DFT results

| crystal | symmetry | case | theory | remark | net magnetic moment μ [μB per atom] |
|---|---|---|---|---|---|
| IrNiO4 | - | (001)-oriented slab, thickness ≈ 10 Å, indices referred to the ordered cell, N substituted for the outermost O | LDA | - | 0.00 |
| Gd2OS2 | P2_1/c, no. 14 | (010) surface, thickness t = 10.4 Å | PBEsol | - | 2.80 |
| HoNiBi | F-43m, no. 216 | - | LDA | - | 1.29 |
| LiFeAl2O6 | C2/m | (010) surface, 16.8 Å film | HISS | not the ground state | 0.30 |
| FeNi2 | P-62m, no. 189 | (10-10) surface, thickness t = 17.6 Å | HSE12 | doubtful: the cells may be in different spin or electronic states, so their differences needn't come from the stated change | 1.62 |
| YMnFeSi2 | I-4m2, no. 119 | (100) surface, thickness t = 5.8 Å | r2SCAN | - | 1.00 |
| Ca3FeN3 | Cmcm, no. 63 | - | HISS | - | 0.43 |
| Mn2Ge | Fmmm, no. 69 | - | PBEsol | - | 1.28 |
| UPO4Cl | Cmcm, no. 63 | (001) surface, thickness t = 7.0 Å | PBEsol+U | - | 0.29 |
| MnSbTe | P3m1 | sheet, 3 layers | HISS | - | 0.98 |
| Rb2IrO2F4 | C2/m, no. 12 | (110) surface, thickness t = 10.3 Å | HSE06 | - | 0.11 |
| Fe8Pt4NiPd | Amm2, no. 38 | - | PBEsol | - | 1.58 |
| Fe7Ni3 | - | (100)-oriented slab, slab thickness ca. 13 Å, Miller indices {110} in the underlying cubic lattice, Mn substitution at the outermost Fe positions | HSE06 | - | 2.41 |
| Ir2CoZn | R3m, no. 160 | (11-20) surface, thickness t = 4.0 Å | PBEsol | - | 0.53 |
| Pt4Ni3Sn | I4/mmm | (100) surface, 3.9 Å film | PBEsol+SOC | - | 0.31 |
| MnFe4 | I4/mmm, no. 139 | (001) surface, thickness t = 7.0 Å | PBEsol | - | 2.26 |
| Co4Pd8Ni3Pt | R3m, no. 160 | - | SOGGA11 | - | 0.76 |
| VSnS4 | P21/c | - | vdW-DF-cx | - | 0.19 |
| K2InTiCl6 | R-3, no. 148 | - | HSE06 | - | 0.10 |
| TaCrP | P-62m, no. 189 | - | optB88-vdW | - | 0.06 |
| Cs2NiBr5 | I4mm, no. 107 | - | PBEsol+SOC | - | 0.12 |
| Co2P2O7 | P21/c | (010) surface, 9.7 Å film | r2SCAN | not the ground state | 0.55 |
| Ta2MoCo9 | P-3m1, no. 164 | (0001) surface, thickness t = 6.2 Å | PBEsol | - | 0.50 |
| CrTiZrN3 | I4mm | (110) surface, 8.7 Å film | r2SCAN | - | 0.46 |